First-principles data

compound  case  method  remark  ⁶⁹Ga quadrupole coupling constant [MHz]
gallium nitride  (Mn_Ga–S_N) defect complex, charge +1, spin 2, about Cs symmetry, nucleus: Ga with 4 N at 1.94 to 1.98 Å, 3.13 Å from the atom with the most spin, mean of 2 alike  r2SCAN on HSE06 geometries  the sign means little, as η is near 1  8.01